First-principles data

Q: What does BEEF-vdW give for the neutral point defect V$_{\mathrm{Mo}}$ in ordered W$_{0.6}$Mo$_{0.4}$Ge$_{0.2}$Si$_{1.8}$ (space group Fmm2, No. 42) (supercell size: 45 atoms, reference: pure elements) (remark: doubtful: it includes the strain energy of another functional's geometry)?
A: The formation energy is 3.52 eV.

Q: What does r²SCAN+rVV10 give for a neutral Se vacancy (site 4 of 4) in Cd5HgSe4Te2 (space group Cm) (36-atom cell, from the pure elements) (remark: doubtful: it includes the strain energy of another functional's geometry)?
A: The formation energy is 3.04 eV.

Q: What does TPSS give for the neutral point defect V$_{\mathrm{La}}$ in LaYZnAl (space group F$\bar{4}$3m, No. 216) (supercell size: 32 atoms, reference: pure elements) (remark: doubtful: it includes the strain energy of another functional's geometry)?
A: The formation energy is 2.45 eV.

Task: estimate the DFT-PBEsol result for the neutral point defect V$_{\mathrm{Pd}}$ (site 1 of 3) in PdNi$_2$Se$_2$ (space group C2/m, No. 12) (supercell size: 40 atoms, reference: pure elements).
Answer: formation energy 0.73 eV

Task: estimate the SevenNet-l3i5 (machine-learned potential) result for the neutral point defect V$_{\mathrm{Zn}}$ in Sr$_2$Au$_6$Zn$_3$ (space group R$\bar{3}$c, No. 167) (supercell size: 44 atoms, reference: pure elements).
Answer: formation energy 0.83 eV

Task: estimate the DFT-PBEsol result for a neutral O vacancy (site 3 of 3) in Sc6O5 (space group C2/m) (33-atom cell, O-rich).
Answer: formation energy 6.07 eV

Q: What does r²SCAN+D3(BJ)-ATM give for the neutral point defect V$_{\mathrm{Se}}$ (site 2 of 4) in SnPt$_2$S$_2$Se$_4$ (space group P3m1, No. 156) (supercell size: 36 atoms, reference: pure elements) (remark: doubtful: it includes the strain energy of another functional's geometry)?
A: The formation energy is 2.24 eV.

Task: estimate the SevenNet-0 (machine-learned potential) result for the neutral point defect V$_{\mathrm{Y}}$ in LaYO$_3$ (space group P$\bar{6}$m2, No. 187) (supercell size: 30 atoms, reference: pure elements).
Answer: formation energy 11.21 eV

Task: estimate the DFT-PBEsol result for a neutral Ag-on-Sn antisite in Ag2SnBiTe4 (space group P2/m) (32-atom cell, from the pure elements).
Answer: formation energy 0.98 eV

Q: What does vdW-DF2 give for a neutral Zn-on-Mg antisite (site 3 of 3) in Mg3Cd2Zn3O8 (space group P3m1) (48-atom cell, from the pure elements) (remark: doubtful: it includes the strain energy of another functional's geometry)?
A: The formation energy is 2.88 eV.

Task: estimate the DFT-HSE06 result for the neutral point defect V$_{\mathrm{W}}$ (next to 8 W) in TiW$_7$ (space group Im$\bar{3}$m, No. 229) (supercell of 32 atoms, under tungsten-rich conditions) (remark: doubtful: it includes the strain energy of another functional's geometry).
Answer: formation energy 5.23 eV

Task: estimate the DFT-r2SCAN result for the neutral point defect V$_{\mathrm{Sr}}$ in Sr$_2$MgS$_3$ (space group P$\bar{3}$m1, No. 164) (supercell size: 24 atoms, reference: pure elements).
Answer: formation energy 7.78 eV

Q: What does DFT-PBEsol give for the neutral point defect V$_{\mathrm{Hf}}$ in Co$_6$Hf$_2$ZrSi$_6$ (space group C2/m, No. 12) (supercell size: 30 atoms, reference: pure elements)?
A: The formation energy is 4.21 eV.

Q: What does DFT-PBEsol give for the neutral point defect Se$_{\mathrm{Bi}}$ in beta-KP$_2$BiSe$_6$ (supercell size: 40 atoms, reference: pure elements) (remark: doubtful)?
A: The formation energy is 2.30 eV.

Task: estimate the DFT-r2SCAN result for the neutral point defect Ni$_{\mathrm{Zn}}$ in Zr$_3$Ir$_2$NiZn$_2$Ga (space group Cm, No. 8) (supercell size: 27 atoms, reference: pure elements).
Answer: formation energy 0.68 eV

Q: What does MS-PBEl give for a neutral Mg-on-Ga antisite (site 1 of 2) in MgGa2HfO6 (space group R3) (40-atom cell, from the pure elements) (remark: doubtful: it includes the strain energy of another functional's geometry)?
A: The formation energy is 0.29 eV.

Q: What does SevenNet-l3i5 (machine-learned potential) give for the neutral point defect V$_{\mathrm{Si}}$ in SrZn$_2$GeSi (space group I4mm, No. 107) (supercell size: 25 atoms, reference: pure elements)?
A: The formation energy is 0.39 eV.

Q: What does DFT-HSE06 give for a neutral Ge vacancy (site 1 of 7) in Sn3Si5CGe7 (space group Cm) (48-atom cell, from the pure elements) (remark: doubtful: it includes the strain energy of another functional's geometry)?
A: The formation energy is 1.61 eV.

Q: What does DFT-HSE06 give for the neutral point defect N$_{\mathrm{i}}$ in Sc$_4$CN (space group P2/m, No. 10) (supercell size: 24 atoms, reference: pure elements) (remark: doubtful: it includes the strain energy of another functional's geometry)?
A: The formation energy is -2.64 eV.

Q: What does BEEF-vdW give for the neutral point defect Ag$_{\mathrm{Na}}$ (site 2 of 2) in Na$_2$AgPbCl$_6$ (space group R3, No. 146) (supercell size: 30 atoms, reference: pure elements) (remark: doubtful: it includes the strain energy of another functional's geometry)?
A: The formation energy is 2.73 eV.

Task: estimate the DFT (LDA) result for the neutral point defect V$_{\mathrm{Rh}}$ in TaRhNi$_4$ (space group F$\bar{4}$3m, No. 216) (supercell size: 24 atoms, reference: pure elements).
Answer: formation energy 2.71 eV

Task: estimate the DFT-PBEsol result for the neutral point defect V$_{\mathrm{Ga}}$ (site 3 of 3) in Ba$_2$ZnIn$_3$Ga$_4$ (space group P$\bar{4}$m2, No. 115) (supercell size: 30 atoms, reference: pure elements).
Answer: formation energy 1.10 eV

Q: What does DFT-r2SCAN give for the neutral point defect V$_{\mathrm{Ca}}$ in johachidolite (CaAlB$_3$O$_7$) (supercell size: 48 atoms, reference: pure elements)?
A: The formation energy is 11.30 eV.

Task: estimate the DFT-PBEsol result for the neutral point defect V$_{\mathrm{Co}}$ (site 2 of 4) in Fe$_8$Co$_7$Ni (space group I4/mmm, No. 139) (supercell size: 32 atoms, reference: pure elements).
Answer: formation energy 1.57 eV

Q: What does PET-MAD-S 1.6 (machine-learned potential) give for a neutral Pt-on-Ge antisite (site 1 of 3) in Ca2Pt3AgGe4 (space group P-4m2) (30-atom cell, from the pure elements)?
A: The formation energy is 0.31 eV.

Task: estimate the DFT-HSE06 result for the neutral point defect V$_{\mathrm{Cd}}$ (site 1 of 2) in YCd$_2$BiO$_6$ (space group R3, No. 146) (supercell size: 40 atoms, reference: pure elements) (remark: doubtful: it includes the strain energy of another functional's geometry).
Answer: formation energy 6.52 eV

Q: What does MACE-MPA-0 (machine-learned potential) give for a neutral Pd vacancy in Pd3Tl2Se2 (space group R-3m) (28-atom cell, from the pure elements)?
A: The formation energy is 0.67 eV.

Q: What does DFT-PBEsol give for the neutral point defect W$_{\mathrm{Zr}}$ in Zr$_2$Ta$_3$WC$_6$ (space group P$\bar{3}$m1, No. 164) (supercell size: 36 atoms, reference: pure elements) (remark: doubtful)?
A: The formation energy is 2.36 eV.

Q: What does vdW-DF-cx give for the neutral point defect Ge$_{\mathrm{Fe}}$ (site 2 of 2) in Fe$_6$GaGe (space group P$\bar{6}$m2, No. 187) (supercell size: 24 atoms, reference: pure elements) (remark: doubtful: it includes the strain energy of another functional's geometry)?
A: The formation energy is 0.59 eV.

Q: What does SOGGA give for the neutral point defect Au$_{\mathrm{La}}$ (site 1 of 3) in La$_5$Rh$_2$Au (space group Fmmm, No. 69) (supercell size: 32 atoms, reference: pure elements) (remark: doubtful: it includes the strain energy of another functional's geometry)?
A: The formation energy is -1.14 eV.

Q: What does DFT-PBEsol give for the neutral point defect V$_{\mathrm{Ni}}$ in IrCo$_2$Ni (space group I$\bar{4}$m2, No. 119) (supercell size: 32 atoms, reference: pure elements)?
A: The formation energy is 2.08 eV.

Q: What does SOGGA11 give for the neutral point defect V$_{\mathrm{In}}$ (site 6 of 6) in In$_2$NAs (space group P1, No. 1) (supercell size: 24 atoms, reference: pure elements) (remark: doubtful: it includes the strain energy of another functional's geometry)?
A: The formation energy is 3.80 eV.